First-principles data

detailed balance with unit sticking on r²SCAN+rVV10//rev-vdW-DF2 run on CH4 on Rh(211) (remark: the same calculation in rev-vdW-DF2 missed its lab check on binding energies; the slab's lower magnetic state isn't used) finished: log10 of the desorption rate constant in s⁻¹ (200 °C) = 9.9, log10 of the desorption rate constant in s⁻¹ (300 °C) = 10.4, log10 of the desorption rate constant in s⁻¹ (400 °C) = 10.8
DFT-PBEsol run on Ni in Fm-3m, solute Au on the (111) surface, unreconstructed, with the B step (close-packed, with a triangular microfacet), on the vicinal (332) surface with terraces 11.3 Å wide, one Au per 7.3 Å of step, with Au in place of a top-layer Ni atom at the step's foot finished: height above the unrelaxed step edge = -1.79 Å, offset from the unrelaxed step edge towards the lower terrace = 0.84 Å, shortest Au-Ni distance = 2.48 Å
RPBE//rev-vdW-DF2 run on reaction CoCp(CO)2(g) + AlI3(g) + 5/2 H2(g) → CoAl(s) + CH3CHCH2(g) + C2H4(g) + 2 CO(g) + 3/2 I2(g) (remark: this method missed its lab check, putting depositions too far uphill) finished: electronic reaction energy = 2.12 eV, reaction free energy with each gas at 1 bar (200 °C) = 1.46 eV, reaction free energy with each gas at 1 bar (300 °C) = 1.27 eV, reaction free energy with each gas at 1 bar (400 °C) = 1.09 eV
r²SCAN+rVV10 run on clean Mo(110), reaction Si(nBu)(OH)3 → C4H11O3Si* + H* (by O-H scission; Si(nBu)(OH)3 = butyltrihydroxysilane), supercell area of 1.12 nm² (remark: this method missed its lab check on barriers) finished: activation barrier (from the adsorbed state) = 0.45 eV, transition-state energy (relative to the separated reactants) = -1.57 eV
DD-PBE0 on HSE06 geometries run on diamond cubic Si, Ge-vacancy complex, charge +1, spin 1/2, about Cs symmetry, nucleus: Si with 4 Si at 2.35 to 2.36 Å, 3.84 Å from the atom with the most spin, mean of 2 alike (remark: sensitive to the k-mesh) finished: net spin on the atom (in its Voronoi cell) = 0.036 electrons
HSE06 ΔSCF on r²SCAN+rVV10 geometries run on amorphous Al2O3 with a surface OH density of 7.2 nm⁻², surface O atom (bonded to H and 2 Al; donating an H bond to Cl; 2.4 Å below the adsorbate-free surface's top heavy atom) beside reacted SiMeCl3 (split into CH3Cl2Si (on O) and Cl (with no bond to the surface)), adsorbed at a surface density of 0.90 × 10¹⁴ per cm² (remark: its lab check passed, but had no case like this; one small patch, and a learned potential made the glass; the surface is metastable, as it has a lower form; other products may be lower) finished: core-level O 1s binding energy (from the vacuum level of the adsorbate-free surface, calibrated to one measured line) = 538.08 eV, core-level O 1s binding-energy shift (relative to the substrate's own line) = 2.09 eV
r²SCAN with HSE06 band edges run on ordered Ge0.25Si0.75 in P-4m2, H at the Ge position, ordered alloy (remark: a less sure level; this method missed its lab check on levels) finished: zero phonon line (hole capture at charge -1) = 0.74 eV, relaxation energy (hole capture at charge -1) = 0.27 eV, mean phonon energy (hole capture at charge -1) = 37 meV, lower bound on the Huang Rhys factor (hole capture at charge -1) = 7.4, classical barrier to nonradiative capture (hole capture at charge -1) = 0.20 eV, emission width at 300 K (hole capture at charge -1) = 0.30 eV
r²SCAN-D4//ωB97X-D3(BJ) run on gaseous Co(SiH3)(CO)3, name: tricarbonyl(silyl)cobalt (remark: not checked against measurements; the double hybrid and the other functionals disagree) finished: vertical ionization energy = 8.43 eV, adiabatic ionization energy = 7.99 eV, vertical electron affinity = 1.20 eV, adiabatic electron affinity = 2.35 eV, anion vertical detachment energy = 2.89 eV
DFT (LDA) run on rutile TiO2 with 2 Al for Ti and 1 O vacancy in 8 formula units, lowest arrangement found, (110) film strained 50% of the way to the lattice of RuO2, space group Cm, the ideal rutile cell's axes a ≤ b, single domain at 0 K and fixed strain (remark: the same calculation in r2SCAN+rVV10 missed its lab check; undoped rutile TiO2 comes out much too soft) finished: mean static permittivity = 52.3, static permittivity normal to the film = 34.1, static permittivity along a = 32.4, static permittivity along b = 32.4, static permittivity along c = 92.3
r²SCAN+rVV10 run on polar orthorhombic (Pca21) ZrO2 with S on 3.12% of the anion sites, no applied stress or strain, modeled with a Zr32O62S2 cell finished: density = 5.993 g/cm³, effective polar phonon frequency = 298 cm-1
DFT-PBEsol run on layered hexagonal (held flat) Al0.83Sc0.17N with Lu on 4.17% of the cation sites, stress-free, one quasi-random Al38Sc8Lu2N48 cell (remark: not checked against measurements) finished: energy relative to the wurtzite phase = 110.2 meV per formula unit
PBE0-D3(BJ) run on gaseous Pt(iPr-fmd)2, iPr-fmd: N,N'-diisopropylformamidinato finished: shortest Pt-N distance (centre to ligand) = 2.038 Å, longest Pt-N distance (centre to ligand) = 2.067 Å, intrinsic atomic orbital charge on the central Pt = 0.61 e, Bader charge on the central Pt = 0.73 e
r²SCAN+rVV10//rev-vdW-DF2 run on bond-breaking step that turns adsorbed CH2NCH into adsorbed CH2NC plus hydrogen adatom on Ni/Si-terminated NiSi(111) (remark: the same calculation in rev-vdW-DF2 missed its lab check) finished: activation barrier from the adsorbed reactant = 1.05 eV
PBEsol + dilute-defect thermodynamics run on LaSi2 in I41/amd, Si vacancy (remark: not checked against measurements) finished: effective formation energy at low temperature (stoichiometric crystal) = 1.02 eV
harmonic transition-state theory on r²SCAN+rVV10//rev-vdW-DF2 run on the reaction NO* → N* + O* on Ir(211) (remark: the same calculation in rev-vdW-DF2 missed its lab check on barriers; a much lower path may exist; no saddle was found on the path) finished: log10 of the forward rate constant in s⁻¹ (200 °C) = 1.5, log10 of the forward rate constant in s⁻¹ (300 °C) = 3.4, log10 of the forward rate constant in s⁻¹ (400 °C) = 4.7, log10 of the backward rate constant in s⁻¹ (300 °C, per site at unit coverages) = -8.8
scalar-relativistic CCSD(T) run on isolated neutral Cr–Ru atom pair, energies in the center-of-mass system, collision at zero impact parameter, lowest state found (remark: not checked against measurements; less sure, as one determinant describes the pair poorly) finished: distance of closest approach (at 1 eV) = 1.554 Å, distance of closest approach (at 3 eV) = 1.492 Å, distance of closest approach (at 10 eV) = 1.371 Å, distance of closest approach (at 30 eV) = 1.212 Å